Relaxed structures from a DFT study of P on C's site at the Si core of the Frank partial of vacancy type in SiC (P63mc)

They can include metastable forms and reference structures, such as a clean host or a free molecule. Learned potentials proposed many of the starting structures, and made any amorphous part.

The defect in the perfect supercell (C383PSi384, charge +1), relaxed in r2SCAN:
768
Lattice="15.992 -20.1532 0 15.992 20.1532 0 0 0 12.3107" pbc="T T T"
P 15.994 -18.292 0
Si 18.011 -17.551 0
C 17.801 -15.698 0.001
Si 15.992 -15.116 0.001
C 10.658 -13.223 0
C 15.992 -13.231 0.001
C 21.325 -13.225 0
Si 14.212 -12.587 0
Si 19.552 -12.585 0
C 8.883 -10.7 0
C 14.216 -10.697 0
C 19.548 -10.696 0
Si 10.658 -10.072 0
Si 15.992 -10.07 0
Si 21.326 -10.073 0
C 10.661 -8.186 0
C 15.992 -8.186 0
C 21.323 -8.187 0
Si 7.108 -7.559 0
Si 12.437 -7.554 0
Si 17.769 -7.554 0
Si 23.1 -7.557 0
C 7.11 -5.664 0
C 12.438 -5.662 0
C 17.769 -5.661 0
C 23.099 -5.663 0
Si 5.334 -5.045 0
Si 10.662 -5.038 0
Si 15.992 -5.037 0
Si 21.322 -5.039 0
Si 26.651 -5.045 0
C 5.334 -3.154 0
C 10.663 -3.15 0
C 21.322 -3.15 0
C 26.651 -3.154 0
C 15.992 -3.15 0
Si 3.559 -2.532 0
Si 8.887 -2.52 0
Si 14.216 -2.519 0
Si 19.544 -2.519 0
Si 24.872 -2.521 0
C 30.172 -0.674 0.001
C 3.558 -0.631 0
C 8.887 -0.625 0
C 14.216 -0.625 0
C 19.544 -0.625 0
C 24.874 -0.625 0
Si 5.342 -0.004 0
Si 10.665 -0.001 0
Si 15.992 -0.001 0
Si 21.319 -0.001 0
Si 26.647 -0.003 0
C 5.343 1.889 0
C 10.665 1.887 0
C 15.992 1.887 0
C 21.319 1.887 0
C 26.647 1.889 0
Si 7.123 2.52 0
Si 12.442 2.518 0
Si 17.768 2.518 0
Si 23.092 2.519 0
Si 28.412 2.533 0.001
C 7.114 4.414 0
C 12.44 4.413 0
C 17.768 4.412 0
C 23.097 4.413 0
C 28.429 4.424 0.001
Si 5.342 5.042 0
Si 10.665 5.037 0
Si 15.992 5.035 0
Si 21.319 5.037 0
Si 26.643 5.044 0
C 10.662 6.925 0
C 15.992 6.924 0
C 21.322 6.925 0
Si 8.887 7.557 0
Si 14.215 7.554 0
Si 19.544 7.555 0
Si 24.871 7.56 0
C 14.215 9.449 0
C 19.546 9.45 0
C 8.885 9.451 0
Si 10.662 10.073 0
Si 15.992 10.07 0
Si 21.322 10.073 0
C 10.66 11.962 0
C 15.992 11.959 0
C 21.324 11.961 0
Si 12.437 12.588 0
Si 17.77 12.587 0
C 12.436 14.484 0
C 17.77 14.483 0
Si 15.992 15.098 0
C 15.992 16.998 0
Si 14.187 17.586 0
Si 15.992 19.862 0
Si 13.304 -15.087 1.546
C 13.319 -13.211 1.541
C 18.663 -13.211 1.544
Si 11.541 -12.585 1.54
Si 16.883 -12.587 1.54
C 11.547 -10.695 1.539
C 16.881 -10.697 1.538
C 22.212 -10.7 1.539
Si 7.994 -10.077 1.539
Si 13.325 -10.072 1.539
Si 18.659 -10.072 1.54
C 7.996 -8.189 1.539
C 13.326 -8.186 1.539
C 18.657 -8.186 1.539
C 23.988 -8.189 1.539
Si 9.773 -7.556 1.539
Si 15.103 -7.554 1.539
Si 20.435 -7.555 1.539
Si 25.765 -7.56 1.539
C 9.774 -5.662 1.539
C 15.104 -5.661 1.539
C 20.434 -5.662 1.539
C 25.764 -5.665 1.539
Si 7.998 -5.04 1.539
Si 13.327 -5.037 1.539
Si 18.657 -5.038 1.539
Si 23.986 -5.04 1.539
C 2.676 -3.168 1.541
C 7.998 -3.151 1.539
C 18.657 -3.15 1.539
C 23.986 -3.151 1.539
C 29.311 -3.168 1.547
C 13.327 -3.15 1.539
Si 6.224 -2.523 1.54
Si 11.552 -2.519 1.539
Si 16.88 -2.519 1.539
Si 22.208 -2.52 1.539
Si 27.534 -2.527 1.541
C 6.223 -0.626 1.54
C 11.551 -0.625 1.539
C 16.88 -0.625 1.539
C 22.209 -0.625 1.539
C 27.536 -0.628 1.541
Si 2.682 -0.014 1.541
Si 8.003 -0.002 1.539
Si 13.328 -0.001 1.539
Si 18.656 -0.001 1.539
Si 23.982 -0.002 1.539
Si 29.307 -0.014 1.55
C 8.003 1.887 1.54
C 13.328 1.887 1.539
C 18.656 1.887 1.539
C 23.982 1.887 1.539
Si 9.781 2.519 1.539
Si 15.104 2.518 1.539
Si 20.43 2.518 1.539
Si 25.752 2.52 1.54
C 4.452 4.417 1.543
C 9.776 4.413 1.539
C 15.104 4.412 1.539
C 20.433 4.413 1.539
C 25.761 4.415 1.54
Si 8.003 5.039 1.54
Si 13.328 5.036 1.539
Si 18.655 5.036 1.539
Si 23.982 5.039 1.539
C 7.998 6.926 1.539
C 13.327 6.924 1.539
C 18.657 6.924 1.539
C 23.986 6.927 1.539
Si 6.223 7.561 1.54
Si 11.551 7.555 1.539
Si 16.88 7.554 1.539
Si 22.208 7.557 1.539
C 11.55 9.45 1.539
C 16.881 9.449 1.539
C 22.21 9.451 1.539
Si 7.998 10.076 1.539
Si 13.327 10.071 1.539
Si 18.657 10.071 1.539
C 13.326 11.96 1.539
C 18.658 11.96 1.539
Si 15.103 12.586 1.539
Si 20.437 12.589 1.539
C 15.102 14.483 1.54
C 20.439 14.483 1.539
Si 13.322 15.097 1.543
Si 18.664 15.097 1.54
C 15.086 -15.698 1.566
Si 18.677 -15.087 1.553
C 0.907 -0.675 1.568
C 2.714 1.887 1.566
C 29.27 1.887 1.565
Si 4.489 2.521 1.56
Si 16.895 17.585 1.562
Si 14.982 -17.55 1.743
C 15.993 -18.267 3.124
Si 17.778 -17.62 3.087
C 17.769 -15.729 3.076
Si 15.996 -15.086 3.097
C 10.658 -13.223 3.079
C 15.994 -13.211 3.084
C 21.326 -13.224 3.079
Si 14.212 -12.584 3.081
Si 19.552 -12.585 3.083
C 8.883 -10.7 3.078
C 14.215 -10.695 3.079
C 19.548 -10.695 3.08
Si 10.659 -10.073 3.079
Si 15.992 -10.071 3.078
Si 21.326 -10.073 3.079
C 10.661 -8.187 3.078
C 15.992 -8.185 3.078
C 21.323 -8.187 3.078
Si 7.108 -7.559 3.078
Si 12.438 -7.555 3.078
Si 17.769 -7.554 3.078
Si 23.1 -7.557 3.078
C 7.109 -5.664 3.078
C 12.439 -5.662 3.078
C 17.769 -5.661 3.078
C 23.099 -5.663 3.078
Si 5.334 -5.044 3.078
Si 10.662 -5.039 3.078
Si 15.992 -5.037 3.078
Si 21.322 -5.039 3.078
Si 26.651 -5.044 3.079
C 5.335 -3.153 3.079
C 10.663 -3.151 3.078
C 21.322 -3.15 3.078
C 26.65 -3.153 3.08
C 15.992 -3.15 3.078
Si 3.561 -2.528 3.081
Si 8.887 -2.521 3.078
Si 14.216 -2.519 3.078
Si 19.544 -2.519 3.078
Si 24.871 -2.522 3.079
C 3.56 -0.629 3.08
C 8.887 -0.625 3.078
C 14.216 -0.625 3.078
C 19.544 -0.625 3.078
C 24.871 -0.627 3.079
C 30.205 -0.631 3.08
Si 5.342 -0.005 3.081
Si 10.665 -0.001 3.078
Si 15.992 -0.001 3.078
Si 21.319 -0.001 3.078
Si 26.642 -0.005 3.082
C 5.353 1.885 3.091
C 10.665 1.887 3.078
C 15.992 1.887 3.078
C 21.319 1.887 3.078
C 26.628 1.885 3.087
Si 7.126 2.519 3.084
Si 12.442 2.518 3.078
Si 17.767 2.518 3.078
Si 23.092 2.519 3.078
Si 28.386 2.522 3.101
C 7.114 4.414 3.079
C 12.44 4.413 3.078
C 17.768 4.412 3.078
C 23.096 4.414 3.078
C 28.42 4.417 3.082
Si 5.341 5.043 3.083
Si 10.665 5.037 3.078
Si 15.992 5.035 3.078
Si 21.319 5.037 3.078
Si 26.641 5.044 3.081
C 10.663 6.925 3.078
C 15.992 6.924 3.078
C 21.321 6.925 3.078
Si 8.887 7.557 3.078
Si 14.216 7.554 3.078
Si 19.544 7.555 3.078
Si 24.871 7.56 3.079
C 14.215 9.449 3.078
C 19.546 9.45 3.078
C 8.885 9.451 3.078
Si 10.662 10.073 3.078
Si 15.992 10.07 3.078
Si 21.322 10.073 3.078
C 10.66 11.962 3.078
C 15.992 11.96 3.078
C 21.323 11.962 3.079
Si 12.437 12.588 3.079
Si 17.77 12.588 3.079
C 12.435 14.483 3.081
C 17.77 14.483 3.079
Si 15.99 15.097 3.083
C 15.989 16.985 3.087
Si 14.212 17.62 3.08
Si 15.987 20.139 3.089
Si 15.099 -17.631 4.649
C 15.101 -15.735 4.622
Si 13.32 -15.109 4.62
Si 18.664 -15.108 4.62
C 13.325 -13.223 4.617
C 18.66 -13.222 4.618
Si 11.546 -12.591 4.617
Si 16.885 -12.583 4.621
C 11.549 -10.699 4.617
C 16.882 -10.693 4.618
C 22.213 -10.7 4.617
Si 7.994 -10.077 4.617
Si 13.325 -10.072 4.618
Si 18.66 -10.07 4.618
C 7.996 -8.189 4.617
C 13.326 -8.186 4.617
C 18.658 -8.185 4.617
C 23.988 -8.189 4.617
Si 9.773 -7.556 4.617
Si 15.103 -7.554 4.617
Si 20.435 -7.555 4.617
Si 25.764 -7.56 4.617
C 9.774 -5.663 4.617
C 15.104 -5.661 4.617
C 20.434 -5.662 4.617
C 25.763 -5.665 4.617
Si 7.998 -5.04 4.617
Si 13.327 -5.037 4.617
Si 18.657 -5.037 4.617
Si 23.986 -5.041 4.617
C 2.667 -3.154 4.617
C 7.999 -3.152 4.617
C 13.328 -3.15 4.617
C 23.986 -3.152 4.617
C 29.316 -3.155 4.618
C 18.657 -3.15 4.617
Si 6.224 -2.523 4.618
Si 11.552 -2.519 4.617
Si 16.88 -2.519 4.617
Si 22.208 -2.52 4.617
Si 27.538 -2.523 4.617
C 0.89 -0.63 4.619
C 6.224 -0.627 4.619
C 11.552 -0.625 4.616
C 16.88 -0.625 4.617
C 22.207 -0.626 4.617
C 27.539 -0.626 4.617
Si 2.669 -0.004 4.617
Si 8.003 -0.002 4.618
Si 13.329 -0.001 4.617
Si 18.655 -0.001 4.617
Si 23.981 -0.002 4.618
Si 29.312 -0.004 4.62
C 2.67 1.888 4.617
C 8.006 1.887 4.62
C 13.329 1.887 4.616
C 18.655 1.887 4.616
C 23.976 1.887 4.619
C 29.312 1.889 4.621
Si 4.452 2.52 4.62
Si 9.782 2.519 4.618
Si 15.105 2.518 4.617
Si 20.429 2.518 4.616
Si 25.746 2.52 4.622
C 4.445 4.415 4.617
C 9.777 4.413 4.617
C 15.104 4.412 4.617
C 20.432 4.413 4.617
C 25.758 4.415 4.618
Si 8.003 5.039 4.618
Si 13.329 5.036 4.617
Si 18.655 5.036 4.617
Si 23.98 5.039 4.617
C 7.999 6.927 4.617
C 13.327 6.924 4.617
C 18.657 6.924 4.617
C 23.985 6.927 4.617
Si 6.224 7.561 4.618
Si 11.552 7.555 4.617
Si 16.88 7.554 4.617
Si 22.208 7.557 4.617
C 11.55 9.45 4.617
C 16.881 9.449 4.617
C 22.21 9.451 4.617
Si 7.998 10.076 4.617
Si 13.327 10.071 4.617
Si 18.657 10.072 4.617
C 13.326 11.96 4.617
C 18.658 11.961 4.617
Si 15.102 12.587 4.618
Si 20.435 12.592 4.617
C 15.101 14.482 4.619
C 20.435 14.488 4.617
Si 13.324 15.106 4.618
Si 18.659 15.107 4.617
Si 16.883 17.624 4.62
C 15.997 -18.27 6.155
Si 17.775 -17.631 6.155
C 17.77 -15.737 6.156
Si 15.994 -15.105 6.156
C 10.659 -13.225 6.156
C 15.993 -13.22 6.156
C 21.325 -13.225 6.155
Si 14.214 -12.589 6.156
Si 19.551 -12.59 6.156
C 8.884 -10.701 6.156
C 14.215 -10.697 6.156
C 19.548 -10.698 6.156
Si 10.659 -10.075 6.156
Si 15.992 -10.069 6.156
Si 21.325 -10.074 6.156
C 10.661 -8.187 6.156
C 15.992 -8.184 6.156
C 21.323 -8.187 6.156
Si 7.108 -7.559 6.155
Si 12.438 -7.555 6.156
Si 17.769 -7.553 6.156
Si 23.1 -7.557 6.155
C 7.108 -5.664 6.155
C 12.439 -5.662 6.155
C 17.769 -5.661 6.156
C 23.099 -5.663 6.156
Si 5.332 -5.043 6.155
Si 10.663 -5.039 6.155
Si 15.992 -5.037 6.155
Si 21.322 -5.039 6.156
Si 26.651 -5.043 6.156
C 5.332 -3.152 6.155
C 10.663 -3.151 6.155
C 21.321 -3.15 6.156
C 26.651 -3.152 6.156
C 15.992 -3.15 6.155
Si 3.557 -2.524 6.155
Si 8.888 -2.521 6.155
Si 14.216 -2.519 6.155
Si 19.544 -2.519 6.155
Si 24.873 -2.521 6.156
C 3.556 -0.626 6.155
C 8.889 -0.626 6.155
C 14.216 -0.625 6.155
C 19.543 -0.625 6.155
C 24.873 -0.626 6.156
C 30.206 -0.627 6.156
Si 5.336 -0.003 6.155
Si 10.666 -0.002 6.155
Si 15.992 -0.001 6.155
Si 21.318 -0.001 6.156
Si 26.646 -0.002 6.156
C 5.337 1.887 6.155
C 10.668 1.887 6.155
C 15.992 1.887 6.155
C 21.316 1.887 6.156
C 26.643 1.888 6.156
Si 7.117 2.519 6.155
Si 12.443 2.518 6.155
Si 17.767 2.518 6.155
Si 23.087 2.519 6.156
Si 28.416 2.521 6.156
C 7.111 4.414 6.155
C 12.441 4.413 6.155
C 17.768 4.412 6.155
C 23.095 4.414 6.156
C 28.425 4.415 6.156
Si 5.337 5.041 6.155
Si 10.666 5.037 6.155
Si 15.992 5.035 6.155
Si 21.318 5.037 6.155
Si 26.645 5.041 6.156
C 10.663 6.925 6.155
C 15.992 6.924 6.155
C 21.321 6.925 6.155
Si 8.888 7.558 6.155
Si 14.216 7.554 6.155
Si 19.544 7.555 6.155
Si 24.872 7.559 6.156
C 14.215 9.449 6.155
C 19.546 9.45 6.155
C 8.885 9.452 6.155
Si 10.662 10.074 6.155
Si 15.992 10.07 6.155
Si 21.322 10.074 6.155
C 10.661 11.962 6.155
C 15.992 11.959 6.155
C 21.323 11.963 6.155
Si 12.437 12.59 6.155
Si 17.769 12.589 6.155
C 12.436 14.486 6.155
C 17.769 14.486 6.155
Si 15.991 15.105 6.155
C 15.991 16.998 6.155
Si 14.213 17.628 6.155
Si 15.992 20.145 6.156
Si 15.099 -17.631 7.662
C 15.102 -15.736 7.69
Si 13.32 -15.109 7.691
Si 18.664 -15.108 7.691
C 13.325 -13.224 7.694
C 18.66 -13.222 7.693
Si 11.546 -12.591 7.694
Si 16.885 -12.583 7.691
C 11.549 -10.699 7.694
C 16.882 -10.693 7.693
C 22.213 -10.7 7.694
Si 7.994 -10.077 7.694
Si 13.325 -10.072 7.694
Si 18.66 -10.07 7.693
C 7.996 -8.189 7.694
C 13.326 -8.186 7.694
C 18.658 -8.185 7.694
C 23.988 -8.189 7.694
Si 9.773 -7.556 7.694
Si 15.103 -7.554 7.695
Si 20.435 -7.555 7.694
Si 25.764 -7.56 7.694
C 9.774 -5.663 7.694
C 15.104 -5.661 7.695
C 20.434 -5.662 7.694
C 25.763 -5.665 7.694
Si 7.998 -5.04 7.694
Si 13.327 -5.038 7.694
Si 18.657 -5.037 7.695
Si 23.986 -5.04 7.694
C 2.667 -3.154 7.694
C 7.999 -3.152 7.694
C 13.328 -3.15 7.694
C 23.986 -3.152 7.694
C 29.316 -3.155 7.693
C 18.657 -3.15 7.695
Si 6.224 -2.523 7.693
Si 11.552 -2.519 7.694
Si 16.88 -2.519 7.694
Si 22.208 -2.52 7.694
Si 27.538 -2.523 7.694
C 0.89 -0.63 7.693
C 6.224 -0.627 7.692
C 11.552 -0.625 7.694
C 16.88 -0.625 7.695
C 22.207 -0.626 7.694
C 27.539 -0.626 7.694
Si 2.67 -0.004 7.693
Si 8.003 -0.002 7.693
Si 13.329 -0.001 7.694
Si 18.655 -0.001 7.695
Si 23.981 -0.002 7.693
Si 29.312 -0.004 7.691
C 2.671 1.888 7.694
C 8.006 1.887 7.691
C 13.329 1.887 7.695
C 18.655 1.887 7.695
C 23.976 1.887 7.692
C 29.312 1.889 7.691
Si 4.453 2.52 7.691
Si 9.782 2.519 7.692
Si 15.105 2.518 7.695
Si 20.429 2.518 7.695
Si 25.746 2.52 7.689
C 4.445 4.415 7.694
C 9.777 4.413 7.694
C 15.104 4.412 7.694
C 20.432 4.413 7.695
C 25.758 4.415 7.693
Si 8.003 5.039 7.693
Si 13.329 5.036 7.694
Si 18.655 5.036 7.695
Si 23.98 5.039 7.694
C 7.999 6.927 7.694
C 13.327 6.924 7.694
C 18.657 6.924 7.694
C 23.985 6.927 7.694
Si 6.224 7.561 7.693
Si 11.552 7.555 7.694
Si 16.88 7.554 7.694
Si 22.208 7.557 7.694
C 11.55 9.45 7.694
C 16.881 9.449 7.694
C 22.21 9.451 7.694
Si 7.998 10.076 7.694
Si 13.327 10.071 7.694
Si 18.657 10.072 7.694
C 13.326 11.96 7.694
C 18.658 11.961 7.694
Si 15.102 12.587 7.693
Si 20.435 12.592 7.694
C 15.101 14.482 7.692
C 20.435 14.488 7.694
Si 13.324 15.106 7.693
Si 18.659 15.107 7.694
Si 16.883 17.624 7.691
C 15.994 -18.267 9.187
Si 17.778 -17.621 9.224
C 17.769 -15.729 9.235
Si 15.996 -15.086 9.215
C 10.658 -13.223 9.233
C 15.994 -13.211 9.228
C 21.326 -13.224 9.232
Si 14.212 -12.585 9.23
Si 19.552 -12.585 9.229
C 8.883 -10.7 9.233
C 14.215 -10.695 9.232
C 19.548 -10.695 9.232
Si 10.659 -10.073 9.232
Si 15.992 -10.071 9.233
Si 21.326 -10.073 9.233
C 10.661 -8.187 9.233
C 15.992 -8.186 9.233
C 21.323 -8.187 9.233
Si 7.108 -7.559 9.233
Si 12.438 -7.555 9.233
Si 17.769 -7.554 9.233
Si 23.1 -7.557 9.233
C 7.109 -5.664 9.233
C 12.439 -5.662 9.233
C 17.769 -5.661 9.233
C 23.099 -5.663 9.233
Si 5.334 -5.044 9.232
Si 10.662 -5.039 9.233
Si 15.992 -5.037 9.233
Si 21.322 -5.039 9.233
Si 26.651 -5.044 9.232
C 5.335 -3.153 9.232
C 10.663 -3.151 9.233
C 21.322 -3.15 9.233
C 26.65 -3.153 9.231
C 15.992 -3.15 9.233
Si 3.561 -2.528 9.23
Si 8.888 -2.521 9.233
Si 14.216 -2.519 9.233
Si 19.544 -2.519 9.233
Si 24.871 -2.522 9.232
C 3.56 -0.629 9.231
C 8.887 -0.625 9.233
C 14.216 -0.625 9.233
C 19.544 -0.625 9.233
C 24.871 -0.627 9.232
C 30.206 -0.631 9.232
Si 5.342 -0.005 9.229
Si 10.665 -0.001 9.233
Si 15.992 -0.001 9.233
Si 21.319 -0.001 9.233
Si 26.642 -0.004 9.23
C 5.354 1.885 9.22
C 10.665 1.887 9.233
C 15.992 1.887 9.233
C 21.319 1.887 9.233
C 26.629 1.886 9.225
Si 7.126 2.519 9.227
Si 12.442 2.518 9.233
Si 17.767 2.518 9.233
Si 23.092 2.519 9.233
Si 28.386 2.522 9.211
C 7.114 4.414 9.231
C 12.44 4.413 9.233
C 17.768 4.412 9.233
C 23.097 4.413 9.233
C 28.42 4.417 9.229
Si 5.341 5.043 9.229
Si 10.665 5.037 9.233
Si 15.992 5.035 9.233
Si 21.319 5.037 9.233
Si 26.641 5.043 9.231
C 10.663 6.925 9.233
C 15.992 6.924 9.233
C 21.321 6.925 9.233
Si 8.887 7.557 9.233
Si 14.216 7.554 9.233
Si 19.544 7.555 9.233
Si 24.871 7.56 9.233
C 14.215 9.449 9.233
C 19.546 9.45 9.233
C 8.885 9.451 9.233
Si 10.662 10.073 9.233
Si 15.992 10.07 9.233
Si 21.322 10.073 9.233
C 10.66 11.962 9.233
C 15.992 11.96 9.233
C 21.323 11.962 9.232
Si 12.437 12.588 9.232
Si 17.77 12.588 9.232
C 12.435 14.483 9.23
C 17.77 14.483 9.232
Si 15.99 15.096 9.228
C 15.989 16.985 9.224
Si 14.213 17.62 9.231
Si 15.987 20.139 9.222
Si 14.983 -17.551 10.569
C 15.086 -15.698 10.746
C 0.907 -0.674 10.743
C 2.715 1.886 10.745
C 29.27 1.887 10.748
Si 16.895 17.585 10.748
Si 13.304 -15.087 10.766
Si 18.677 -15.087 10.759
C 13.319 -13.211 10.771
C 18.663 -13.212 10.768
Si 11.541 -12.585 10.772
Si 16.883 -12.587 10.771
C 11.547 -10.695 10.772
C 16.881 -10.697 10.773
C 22.212 -10.7 10.772
Si 7.994 -10.077 10.772
Si 13.325 -10.072 10.772
Si 18.659 -10.072 10.772
C 7.996 -8.189 10.772
C 13.326 -8.186 10.772
C 18.657 -8.186 10.772
C 23.988 -8.189 10.772
Si 9.773 -7.556 10.772
Si 15.103 -7.554 10.772
Si 20.435 -7.555 10.772
Si 25.765 -7.56 10.772
C 9.774 -5.662 10.772
C 15.104 -5.661 10.772
C 20.434 -5.662 10.772
C 25.764 -5.665 10.772
Si 7.998 -5.04 10.772
Si 13.327 -5.037 10.772
Si 18.657 -5.038 10.772
Si 23.986 -5.04 10.772
C 2.676 -3.168 10.77
C 7.998 -3.151 10.772
C 18.657 -3.15 10.772
C 23.986 -3.151 10.772
C 29.311 -3.168 10.764
C 13.327 -3.15 10.772
Si 6.224 -2.523 10.771
Si 11.552 -2.519 10.772
Si 16.88 -2.519 10.772
Si 22.208 -2.52 10.772
Si 27.534 -2.527 10.77
C 6.223 -0.626 10.771
C 11.551 -0.625 10.772
C 16.88 -0.625 10.772
C 22.209 -0.625 10.772
C 27.536 -0.628 10.77
Si 2.682 -0.014 10.77
Si 8.003 -0.002 10.771
Si 13.328 -0.001 10.772
Si 18.656 -0.001 10.772
Si 23.983 -0.002 10.772
Si 29.307 -0.013 10.762
C 8.003 1.887 10.77
C 13.328 1.887 10.772
C 18.656 1.887 10.772
C 23.982 1.887 10.772
Si 4.489 2.521 10.751
Si 9.781 2.519 10.771
Si 15.104 2.518 10.772
Si 20.43 2.518 10.772
Si 25.752 2.521 10.771
C 4.452 4.416 10.768
C 9.776 4.413 10.772
C 15.104 4.412 10.772
C 20.433 4.413 10.772
C 25.761 4.415 10.772
Si 8.003 5.039 10.771
Si 13.328 5.036 10.772
Si 18.655 5.036 10.772
Si 23.982 5.039 10.772
C 7.998 6.926 10.772
C 13.327 6.924 10.772
C 18.657 6.924 10.772
C 23.986 6.927 10.772
Si 6.223 7.561 10.771
Si 11.551 7.555 10.772
Si 16.88 7.554 10.772
Si 22.208 7.557 10.772
C 11.55 9.45 10.772
C 16.881 9.449 10.772
C 22.21 9.451 10.772
Si 7.998 10.076 10.772
Si 13.327 10.071 10.772
Si 18.657 10.071 10.772
C 13.326 11.96 10.771
C 18.658 11.96 10.772
Si 15.103 12.586 10.772
Si 20.437 12.589 10.772
C 15.102 14.483 10.771
C 20.439 14.483 10.772
Si 13.322 15.097 10.768
Si 18.664 15.097 10.771
